Relaxed structures from a DFT study of Bi on As's site at the As core of the 30° Shockley partial in GaAs (F-43m)

They can include metastable forms and reference structures, such as a clean host or a free molecule. Learned potentials proposed many of the starting structures, and made any amorphous part.

The defect in the dipole's cell (As287BiGa288), relaxed in r2SCAN:
576
Lattice="21.4436 -19.6645 0.9696 20.3312 19.6645 -0.8532 0 0 16.0337" pbc="T T T"
As 12.495 9.409 -0.357
Ga 28.723 10.217 -0.29
As 17.202 6.134 -0.182
As 24.153 6.12 -0.152
Ga 19.521 6.942 -0.15
Ga 26.459 6.933 -0.207
As 19.49 9.394 -0.164
As 26.427 9.383 -0.212
Ga 14.831 10.217 -0.231
Ga 21.806 10.203 -0.159
As 14.855 12.677 -0.205
Ga 24.11 13.465 -0.154
As 21.917 2.852 -0.07
Ga 17.281 3.684 -0.121
Ga 24.221 3.669 -0.097
As 21.801 12.656 -0.125
Ga 17.187 13.488 -0.132
As 24.126 15.916 -0.082
Ga 22.026 0.401 0.048
As 17.25 15.944 -0.047
Ga 19.58 16.777 -0.022
As 12.97 -0.458 0.143
Ga 15.217 0.412 0.054
Ga 26.86 -2.857 0.239
Ga 12.987 -2.921 0.283
As 29.294 -6.931 0.404
As 31.642 -3.583 0.395
Ga 10.733 -6.324 0.457
Ga 31.623 -6.063 0.496
As 10.764 -3.919 0.456
As 8.392 -7.015 0.59
Ga 6.09 -2.941 0.697
As 6.117 -0.477 0.808
Ga 33.999 -2.806 0.861
Ga 3.896 0.436 0.956
As 41.222 -0.423 1.097
Ga 6.499 3.742 1.132
Ga 38.932 0.412 1.158
As 4.178 2.886 1.18
As 34.161 -0.365 1.278
As 6.622 6.184 1.345
Ga 34.486 3.746 1.504
As 34.526 6.188 1.533
Ga 8.985 6.932 1.558
Ga 11.33 10.261 1.619
As 9.6 -0.667 1.737
As 11.48 2.819 1.679
As 32.188 2.993 1.673
As 13.7 6.136 1.728
Ga 29.909 6.992 1.669
As 29.892 9.431 1.69
Ga 13.785 3.677 1.788
Ga 27.68 3.676 1.849
As 27.623 6.132 1.789
Ga 16.026 6.951 1.807
As 16.006 9.407 1.787
As 22.962 9.387 1.841
Ga 18.331 10.216 1.838
Ga 25.272 10.197 1.801
As 25.262 12.647 1.831
As 18.441 2.858 1.913
As 25.383 2.855 1.911
Ga 20.752 3.672 1.922
As 20.683 6.124 1.863
Ga 22.995 6.935 1.853
As 18.341 12.672 1.874
Ga 20.66 13.487 1.891
As 23.219 -0.418 2.05
As 30.041 -0.409 1.955
Ga 25.52 0.402 2.01
As 20.709 15.943 1.975
Ga 23.025 16.772 1.954
As 16.279 -0.414 2.115
Ga 11.763 0.398 2.075
Ga 18.577 0.41 2.071
As 18.725 -16.789 2.208
Ga 21.035 -15.957 2.175
As 21.042 -3.684 2.191
Ga 16.408 -2.867 2.216
Ga 23.354 -2.868 2.194
As 21.103 -13.501 2.25
Ga 16.496 -12.669 2.31
Ga 23.423 -12.682 2.259
As 16.501 -10.219 2.333
As 23.448 -10.225 2.29
Ga 18.809 -9.405 2.29
Ga 25.771 -9.407 2.335
As 18.788 -6.952 2.273
As 25.765 -6.952 2.309
Ga 14.155 -6.159 2.349
Ga 21.099 -6.137 2.258
As 14.116 -3.705 2.304
As 28.051 -3.677 2.286
Ga 30.372 -2.821 2.322
Ga 28.091 -6.132 2.381
Ga 9.568 -3.043 2.39
Ga 32.169 0.653 2.376
As 30.45 -10.254 2.488
Ga 11.877 -9.446 2.463
As 11.862 -7.004 2.49
As 32.793 -6.929 2.536
Ga 7.234 -6.205 2.609
As 7.248 -3.761 2.663
Ga 7.467 0.251 2.701
Ga 35.136 -6.146 2.757
As 35.19 -3.69 2.842
Ga 37.545 -2.888 2.936
As 2.833 -0.425 2.972
Ga 0.548 0.42 3.033
As 37.788 -0.436 3.145
Ga 35.505 0.366 3.242
Bi 7.834 2.837 3.273
As 35.613 2.855 3.458
As 10.203 6.117 3.606
Ga 33.379 6.986 3.558
Ga 10.378 3.651 3.668
Ga 31.083 3.845 3.688
As 31.05 6.259 3.677
Ga 12.521 6.97 3.706
As 12.51 9.434 3.653
Ga 28.737 10.219 3.715
As 28.841 2.86 3.841
As 17.195 6.128 3.829
Ga 26.466 6.945 3.799
As 19.491 9.394 3.845
As 26.433 9.396 3.795
Ga 14.841 10.237 3.779
Ga 21.808 10.206 3.85
As 14.853 12.695 3.807
As 14.941 2.859 3.855
As 21.921 2.854 3.936
Ga 17.265 3.674 3.899
Ga 24.223 3.67 3.909
As 24.161 6.123 3.854
Ga 19.516 6.939 3.86
As 21.813 12.661 3.883
Ga 17.184 13.495 3.882
Ga 24.125 13.475 3.854
As 24.167 15.93 3.929
Ga 22.062 0.404 4.044
Ga 28.913 0.379 3.98
As 17.235 15.949 3.973
Ga 19.562 16.777 3.993
As 19.767 -0.416 4.066
As 26.627 -0.422 4.058
Ga 15.06 0.414 4.089
As 22.18 -16.782 4.172
Ga 17.573 -15.963 4.229
Ga 24.509 -15.949 4.188
As 17.577 -3.689 4.217
As 24.529 -3.689 4.222
Ga 19.878 -2.868 4.186
As 12.734 -0.435 4.195
As 17.638 -13.505 4.297
As 24.579 -13.495 4.27
Ga 19.947 -12.683 4.263
Ga 26.909 -12.682 4.332
As 19.964 -10.226 4.291
Ga 15.348 -9.413 4.349
Ga 22.28 -9.409 4.29
As 15.327 -6.964 4.338
As 22.264 -6.955 4.271
Ga 17.63 -6.141 4.278
Ga 24.583 -6.14 4.297
Ga 12.939 -2.886 4.297
Ga 26.848 -2.865 4.255
As 13.05 -10.243 4.435
As 26.948 -10.219 4.353
As 29.298 -6.931 4.411
As 31.659 -3.582 4.401
Ga 29.284 -9.404 4.464
Ga 10.672 -6.15 4.483
Ga 31.629 -6.064 4.503
As 10.639 -3.671 4.493
As 8.384 -6.998 4.598
Ga 6.153 -2.934 4.731
As 6.395 -0.482 4.82
Ga 34.039 -2.844 4.854
Ga 4.086 0.411 4.942
Ga 32.255 0.648 4.859
As 41.151 -0.423 5.126
Ga 38.863 0.416 5.201
As 4.204 2.874 5.233
As 34.379 -0.432 5.273
Ga 6.51 3.743 5.409
As 6.633 6.186 5.395
Ga 34.508 3.751 5.482
As 34.534 6.191 5.541
As 32.227 2.973 5.636
Ga 8.994 6.938 5.57
Ga 11.33 10.264 5.629
As 13.693 6.128 5.742
Ga 29.903 7.002 5.707
As 29.89 9.438 5.71
As 11.456 2.801 5.773
Ga 13.775 3.666 5.846
Ga 27.671 3.681 5.827
As 27.618 6.136 5.797
Ga 16.022 6.946 5.819
As 16.004 9.403 5.793
As 22.962 9.386 5.85
Ga 18.33 10.212 5.847
Ga 25.271 10.194 5.812
As 25.258 12.643 5.846
As 30.243 -0.351 5.948
As 18.446 2.859 5.922
As 25.376 2.855 5.92
Ga 20.756 3.672 5.93
As 20.685 6.124 5.87
Ga 22.997 6.934 5.858
As 18.344 12.667 5.879
Ga 20.663 13.486 5.896
Ga 18.596 0.41 6.043
Ga 25.483 0.402 6.049
As 20.713 15.942 5.974
Ga 23.027 16.778 5.951
As 16.305 -0.42 6.061
As 23.192 -0.421 6.077
As 18.71 -16.786 6.219
Ga 21.025 -15.954 6.187
As 21.039 -3.686 6.206
Ga 16.411 -2.872 6.209
Ga 23.35 -2.87 6.206
As 21.098 -13.499 6.261
Ga 16.502 -12.667 6.316
Ga 23.418 -12.675 6.275
As 16.503 -10.217 6.345
As 23.448 -10.219 6.299
Ga 18.811 -9.404 6.301
Ga 25.774 -9.4 6.345
As 18.786 -6.952 6.287
As 25.773 -6.943 6.315
Ga 14.161 -6.162 6.343
Ga 21.098 -6.138 6.27
As 14.119 -3.709 6.282
As 28.074 -3.658 6.29
Ga 30.401 -2.783 6.32
Ga 11.642 0.382 6.273
Ga 11.877 -9.448 6.438
As 11.866 -7.007 6.432
Ga 28.103 -6.119 6.387
As 30.452 -10.251 6.496
As 32.79 -6.926 6.55
Ga 7.232 -6.225 6.632
Ga 9.523 -3.007 6.614
As 7.229 -3.788 6.716
Ga 35.131 -6.143 6.779
As 35.174 -3.686 6.879
As 2.862 -0.419 6.915
Ga 7.347 0.432 6.934
Ga 37.525 -2.876 6.958
Ga 0.573 0.421 6.993
As 9.52 -0.61 7.244
As 37.705 -0.417 7.201
Ga 35.409 0.443 7.333
As 7.755 2.851 7.335
As 35.596 2.9 7.478
Ga 10.15 3.616 7.649
As 10.159 6.092 7.617
Ga 33.371 6.991 7.564
Ga 31.085 3.725 7.672
As 31.07 6.177 7.674
Ga 12.496 6.94 7.715
As 12.496 9.412 7.661
Ga 28.726 10.217 7.728
As 28.813 2.883 7.838
As 17.204 6.137 7.839
Ga 26.459 6.934 7.81
As 26.428 9.385 7.805
Ga 14.832 10.219 7.786
As 14.855 12.679 7.813
Ga 29 0.439 7.912
As 14.977 2.856 7.875
As 21.917 2.852 7.948
Ga 17.282 3.687 7.911
Ga 24.221 3.669 7.92
As 24.154 6.121 7.865
Ga 19.523 6.945 7.869
As 19.493 9.397 7.855
Ga 21.809 10.208 7.859
As 21.807 12.662 7.893
Ga 17.187 13.489 7.885
Ga 24.116 13.475 7.863
As 24.136 15.929 7.938
As 26.699 -0.41 8.034
As 17.249 15.944 7.971
Ga 19.578 16.777 7.997
As 19.725 -0.415 8.083
Ga 15.223 0.414 8.074
Ga 22.026 0.401 8.064
As 22.164 -16.783 8.183
Ga 17.574 -15.958 8.245
Ga 24.483 -15.952 8.202
As 17.561 -3.685 8.227
As 24.54 -3.681 8.227
Ga 19.866 -2.866 8.195
As 12.976 -0.457 8.163
As 17.636 -13.501 8.308
As 24.582 -13.495 8.275
Ga 19.946 -12.681 8.275
As 19.967 -10.225 8.3
Ga 22.282 -9.406 8.3
As 15.312 -6.96 8.348
As 22.27 -6.952 8.279
Ga 17.618 -6.139 8.288
Ga 24.59 -6.135 8.303
Ga 12.99 -2.919 8.303
Ga 26.86 -2.857 8.255
Ga 26.909 -12.66 8.355
As 13.029 -10.224 8.442
As 26.944 -10.204 8.37
Ga 15.337 -9.412 8.357
As 29.294 -6.93 8.422
As 31.642 -3.583 8.413
Ga 29.283 -9.403 8.473
Ga 10.731 -6.307 8.48
Ga 31.623 -6.063 8.515
As 10.758 -3.896 8.483
As 8.396 -7.015 8.61
Ga 6.099 -2.905 8.73
Ga 33.998 -2.806 8.878
As 6.138 -0.429 8.865
Ga 3.899 0.443 8.981
As 41.218 -0.424 9.116
Ga 38.929 0.412 9.177
As 4.212 2.887 9.224
As 34.16 -0.365 9.294
Ga 6.577 3.688 9.311
As 6.632 6.15 9.392
Ga 34.485 3.745 9.519
As 34.525 6.186 9.549
Ga 8.977 6.935 9.582
Ga 11.328 10.257 9.638
As 11.432 2.812 9.712
As 32.187 2.993 9.689
As 13.693 6.133 9.745
Ga 29.911 6.99 9.686
As 29.894 9.428 9.707
As 9.583 -0.621 9.772
Ga 13.749 3.678 9.824
As 27.624 6.132 9.805
Ga 16.022 6.948 9.826
As 16.002 9.404 9.804
Ga 25.273 10.199 9.818
As 25.264 12.65 9.848
As 18.445 2.858 9.937
As 25.385 2.855 9.927
Ga 20.755 3.673 9.942
Ga 27.681 3.676 9.866
As 20.685 6.124 9.881
Ga 22.997 6.936 9.87
As 22.964 9.388 9.859
Ga 18.328 10.214 9.856
As 18.34 12.67 9.891
Ga 20.66 13.487 9.909
As 30.041 -0.408 9.972
Ga 25.52 0.402 10.026
As 20.708 15.942 9.992
Ga 23.023 16.773 9.972
As 16.283 -0.416 10.134
As 23.219 -0.418 10.066
Ga 11.766 0.396 10.092
Ga 18.58 0.409 10.089
As 18.716 -16.789 10.228
Ga 21.022 -15.955 10.2
As 21.043 -3.684 10.207
Ga 16.411 -2.869 10.233
Ga 23.354 -2.867 10.209
As 21.099 -13.5 10.27
Ga 16.495 -12.669 10.326
Ga 23.419 -12.679 10.282
As 16.501 -10.22 10.348
As 23.445 -10.222 10.309
Ga 18.809 -9.404 10.306
As 18.788 -6.952 10.289
As 25.762 -6.944 10.328
Ga 21.099 -6.136 10.274
As 14.119 -3.706 10.321
As 28.051 -3.676 10.303
Ga 30.372 -2.82 10.339
Ga 25.766 -9.397 10.359
Ga 14.157 -6.16 10.365
Ga 28.091 -6.131 10.398
Ga 9.556 -3.012 10.414
Ga 32.168 0.654 10.392
As 30.448 -10.254 10.506
Ga 11.878 -9.445 10.478
As 11.864 -7.002 10.504
As 32.792 -6.932 10.555
Ga 7.235 -6.205 10.626
As 7.251 -3.76 10.679
Ga 35.134 -6.149 10.775
Ga 7.491 0.413 10.753
As 35.188 -3.692 10.86
Ga 37.543 -2.89 10.953
As 2.829 -0.426 10.989
Ga 0.545 0.421 11.051
As 37.785 -0.437 11.162
Ga 35.503 0.366 11.26
As 7.799 2.824 11.28
As 35.607 2.855 11.475
Ga 10.172 3.588 11.639
As 10.163 6.073 11.618
Ga 33.379 6.985 11.573
Ga 31.083 3.844 11.705
As 31.051 6.258 11.694
Ga 12.493 6.933 11.722
As 12.494 9.407 11.67
Ga 28.739 10.215 11.73
As 17.193 6.126 11.846
Ga 26.468 6.945 11.815
As 26.434 9.395 11.811
Ga 14.827 10.221 11.796
As 14.846 12.683 11.824
As 14.931 2.854 11.869
As 28.841 2.86 11.858
Ga 17.259 3.673 11.916
Ga 24.227 3.67 11.926
As 24.163 6.123 11.871
Ga 19.516 6.939 11.877
As 19.491 9.394 11.862
Ga 21.809 10.209 11.867
As 21.816 12.665 11.9
Ga 17.178 13.488 11.898
Ga 24.13 13.483 11.87
As 24.179 15.943 11.942
Ga 28.913 0.38 11.997
As 21.926 2.853 11.953
As 17.231 15.943 11.99
Ga 19.558 16.774 12.009
As 19.77 -0.418 12.083
As 26.627 -0.421 12.075
Ga 15.059 0.409 12.105
Ga 22.064 0.403 12.061
As 22.175 -16.782 12.19
Ga 17.564 -15.963 12.247
Ga 24.504 -15.952 12.202
As 17.579 -3.691 12.233
As 24.528 -3.683 12.238
Ga 19.88 -2.869 12.203
As 12.735 -0.437 12.213
As 17.634 -13.504 12.314
As 24.579 -13.495 12.287
Ga 19.942 -12.68 12.28
As 19.96 -10.223 12.308
Ga 22.276 -9.406 12.307
As 22.262 -6.951 12.288
Ga 17.631 -6.142 12.295
Ga 24.58 -6.133 12.313
Ga 12.941 -2.887 12.313
Ga 26.848 -2.864 12.272
Ga 26.911 -12.678 12.352
As 13.051 -10.246 12.448
As 26.946 -10.216 12.37
Ga 15.349 -9.414 12.365
As 15.329 -6.965 12.354
As 29.297 -6.93 12.428
As 31.658 -3.583 12.418
Ga 29.281 -9.402 12.481
Ga 10.674 -6.15 12.495
Ga 31.628 -6.065 12.52
As 10.64 -3.671 12.503
As 8.387 -7.002 12.612
Ga 6.167 -2.907 12.73
As 6.413 -0.443 12.821
Ga 34.038 -2.845 12.871
Ga 32.254 0.648 12.876
Ga 4.086 0.416 12.95
As 41.146 -0.426 13.141
Ga 38.859 0.415 13.217
As 4.241 2.874 13.217
As 34.378 -0.432 13.291
Ga 6.592 3.677 13.258
As 6.641 6.142 13.383
Ga 34.506 3.751 13.501
As 34.533 6.191 13.559
Ga 8.981 6.933 13.578
Ga 11.327 10.258 13.645
As 11.388 2.784 13.745
As 32.225 2.973 13.654
Ga 29.904 7.001 13.724
As 29.891 9.437 13.727
Ga 13.728 3.651 13.839
Ga 27.672 3.681 13.845
As 13.68 6.114 13.756
As 27.618 6.136 13.814
Ga 16.013 6.937 13.834
As 15.998 9.395 13.809
Ga 25.27 10.192 13.827
As 18.451 2.857 13.931
As 25.378 2.855 13.938
Ga 20.759 3.671 13.943
As 20.686 6.123 13.886
Ga 22.997 6.933 13.874
As 22.961 9.384 13.866
Ga 18.326 10.208 13.862
As 25.256 12.64 13.862
As 18.341 12.664 13.895
Ga 20.661 13.484 13.911
As 30.242 -0.351 13.965
As 20.713 15.941 13.988
Ga 23.028 16.777 13.963
As 16.305 -0.423 14.078
As 23.193 -0.421 14.095
Ga 18.596 0.407 14.059
Ga 25.483 0.402 14.066
As 18.703 -16.786 14.234
Ga 21.014 -15.953 14.197
As 21.039 -3.685 14.224
Ga 16.412 -2.874 14.225
Ga 23.349 -2.869 14.224
As 21.095 -13.497 14.275
Ga 16.501 -12.666 14.334
Ga 23.414 -12.671 14.286
As 23.445 -10.215 14.313
Ga 18.809 -9.403 14.319
As 18.786 -6.951 14.305
As 25.77 -6.935 14.329
Ga 21.097 -6.137 14.288
As 14.12 -3.711 14.298
As 28.074 -3.656 14.307
Ga 30.4 -2.783 14.337
Ga 11.629 0.378 14.287
As 16.502 -10.217 14.363
Ga 25.768 -9.389 14.355
As 11.868 -7.014 14.442
Ga 14.161 -6.165 14.359
Ga 28.102 -6.117 14.403
As 30.449 -10.256 14.51
Ga 11.878 -9.453 14.451
As 32.789 -6.931 14.565
Ga 7.23 -6.23 14.64
Ga 9.525 -3.026 14.626
As 7.228 -3.794 14.715
Ga 35.129 -6.146 14.795
As 35.173 -3.688 14.896
As 2.861 -0.42 14.923
Ga 7.355 0.425 14.948
Ga 37.524 -2.878 14.974
Ga 0.572 0.42 15.003
As 37.704 -0.419 15.218
As 9.52 -0.635 15.254
As 7.757 2.851 15.263
Ga 35.409 0.444 15.35
As 35.596 2.901 15.496
As 10.157 6.088 15.625
Ga 33.371 6.991 15.582
Ga 10.149 3.612 15.66
Ga 31.085 3.726 15.691
As 31.07 6.178 15.692
Ga 12.495 6.936 15.732
Ga 29 0.44 15.93
As 14.976 2.852 15.861
As 28.813 2.883 15.856
As 19.724 -0.415 16.101
As 26.699 -0.41 16.052
As 22.169 -16.783 16.179
Ga 24.489 -15.951 16.183
As 17.56 -3.685 16.245
As 24.539 -3.681 16.245
Ga 19.865 -2.866 16.213
Ga 17.574 -15.958 16.263
As 17.636 -13.501 16.325
As 24.581 -13.495 16.281
Ga 19.946 -12.681 16.291
Ga 26.908 -12.659 16.336
As 19.967 -10.225 16.318
Ga 22.282 -9.406 16.317
As 22.27 -6.951 16.297
Ga 17.617 -6.138 16.306
Ga 24.589 -6.135 16.321
As 26.943 -10.203 16.366
Ga 15.336 -9.412 16.375
As 15.311 -6.96 16.366
As 13.028 -10.224 16.46
Ga 29.283 -9.404 16.486
